Within rev-vdW-DF2//r2SCAN+rVV10, an inhibitor layer of (diethylamino)trimethylsilane (bound by SiMe3(NEt2) → SiC7H18N* + ½ H2) on clean Cu(111) (supercell area of 1.48 nm²) (remark: r2SCAN+rVV10 missed its lab check on layers' densities and losses; the full layer is unfavourable at 200 °C and 100 Pa; this layer may not form) is found to have a reaction energy per added molecule (from 0.7 to 1.3 per nm²) of 0.17 eV and a reaction energy per added molecule (from 1.3 to 2 per nm²) of 0.50 eV.
The removal of one surface atom as MgF2(g) on initially clean MgO(100) with 17.0 adsorbed HF molecules per nm² (cell area 1.41 nm²) was studied in rev-vdW-DF2//r2SCAN+rVV10 (remark: not checked against measurements; a rebuilt layer, which a real surface needn't reach; an upper bound), where its removal energy (at the easiest site found, with any ligands taken from the surface) equals 3.44 eV.
Within scalar-relativistic r2SCAN, the Cl–Y pair (neutral atoms, isolated) (lowest electronic state located, positive if the negative end points away from Y) is found to have a dipole moment (1.1 Å apart) of 0.88 D, a dipole moment (1.2 Å apart) of -1.53 D, a dipole moment (1.3 Å apart) of -0.25 D, a dipole moment (1.4 Å apart) of -0.23 D, a dipole moment (1.5 Å apart) of 0.33 D and a dipole moment (1.6 Å apart) of 0.58 D.
Within r2SCAN on HSE06 geometries, V(P) in zinc-blende gallium(III) phosphide (charge +2, spin 1/2, about C3v symmetry, nucleus: P with 4 Ga at 2.35 to 2.36 Å, 5.77 Å from the atom with the most spin, mean of 3 alike) (remark: this charge is never the stable one) is found to have a net spin on the atom (in its Voronoi cell) of 0.008 electrons.
The initial uptake of bis(acetylacetonato)dicarbonylruthenium with no inhibitor on amorphous MoO3 with 4.1 OH per nm² (a model of molybdenum's native oxide) versus amorphous SiO2 with 4.1 OH per nm² (precursor at 10 Pa) was studied in transition-state theory on r2SCAN+rVV10 (no better than guessing on published processes) (remark: this method missed its lab check on sticking probabilities; first steps on ideal surfaces, not a film's selectivity; one patch of a glass that a learned potential made; the slab has a lower form; this approach missed its lab check on selectivity; uptake on SiO2 is rough; uptake on oxidised Mo is rough), where its log10 of the uptake rate on oxidised Mo over that on SiO2 (250 °C) equals 6.9 and its log10 of the uptake rate on oxidised Mo over that on SiO2 (350 °C) equals 4.8.
The reaction O-[C3H9Si]* + Hf(OtBu)4 → O-Hf(OtBu)3* + [C3H9Si]OtBu (Hf(OtBu)4 = tetrakis(tert-butoxo)hafnium) at a full inhibitor layer of (dimethylamino)trimethylsilane (bound by SiMe3(NMe2) + H* → SiC3H9* + C2H7N; 2.8 per nm²), less one molecule per cell, on amorphous SiO2 with 4.1×10¹⁴ OH/cm² (supercell area of 1.45 nm²) was studied in r2SCAN+rVV10 (remark: one patch of a glass that a learned potential made; the slab has a lower form), where its reacting Si-O distance at the transition state (shorter of two) equals 1.75 Å, its reacting Si-O distance at the transition state (longer of two) equals 2.16 Å, its reacting Hf-O distance at the transition state (shorter of two) equals 2.19 Å and its reacting Hf-O distance at the transition state (longer of two) equals 2.91 Å.
an interstitial Rh solute atom in hydrogen-containing amorphous silicon nitride (SiN:H, 20% H) (mean of per-cell minimum-energy sites) was studied in HSE06 on r2SCAN geometries (remark: not checked against measurements; the glass is a bond-switching model), where its transition level above valence band (+1/-1) equals 2.53 eV.
Within ωB97M-V//ωB97X-D3(BJ), the gas-phase dissociation WCl2(OH) → WCl2 + OH (remark: not checked against measurements; a ground state's spin is unsure) is found to have a bond dissociation energy at 0 K of 4.85 eV.